{"formula": "SnIn₅Sr₂", "sg": "#107", "xc": "r2SCAN meta-GGA", "D(EF) [per eV per atom]": 0.35}
{"formula": "Rb2Li2PuO6", "sg": "R-3m", "xc": "r2SCAN meta-GGA", "per-atom electron population of the occupied O(2p) states": 4.7, "oxygen 2p band centre (filled states only, valence band top at zero) [eV]": -1.79}
{"formula": "Al₉Pd₂La", "sg": "#141", "xc": "r2SCAN meta-GGA", "mean Bader basin volume V_Bader of La [Å3]": 22.9, "mean Bader basin volume V_Bader of Pd [Å3]": 28.5, "mean Bader basin volume V_Bader of Al [Å3]": 14.0}
{"formula": "Ag2Hg2I3", "sg": "C2/m", "xc": "r2SCAN+rVV10", "plasma frequency [eV]": 2.26, "square root of the mean-square Fermi velocity [×10⁵ m/s]": 7.62, "λ × ρ0 [×10⁻¹⁶ Ω m²]": 75.7, "min. plasma freq. [eV]": 0.74, "maximum plasma frequency [eV]": 3.04, "ρ0λ along the best axis [×10⁻¹⁶ Ω m²]": 44.3}